Simulation summary

* Sc2BaSe4O12 (#2): mBEEF mh* (harmonic average over directions) 1.897 m₀
* Ag4SiGeS6 (#1): AM05 (remark: doubtful) mh* (harmonic average over directions) 0.529 m₀
* C32H34N2O2Se2 (#2): r²SCAN+D3(BJ) mh* (harmonic average over directions) 4.258 m₀
* In2NaAgSe4 (#121): r2SCAN (remark: doubtful) mh* (harmonic average over directions) 0.416 m₀
* CrPbLi2O4 (#121): AM05+U mh* (harmonic average over directions) 0.365 m₀, maximum atom-resolved spin moment 2.019 μB
* LT-PtTiGe, +3.6% shear deformation between [001] and [110]: SCAN+rVV10 mh* (harmonic average over directions) 0.597 m₀, E(ε) − E(0) 5.905 meV per atom, τ 3.357 GPa
* ZnCdGeSe4 (#82), ε_biax = -4.5% in the (001) plane: PBEsol (remark: doubtful) mh* (harmonic average over directions) 0.538 m₀
* Sn2Hf2S7Se (#156): rVV10 mh* (harmonic average over directions) 0.519 m₀, shear modulus (VRH average) 22.40 GPa, VRH Young's modulus 56.03 GPa, elastic stiffness coefficient c11 124.6 GPa, elastic stiffness coefficient c12 29.50 GPa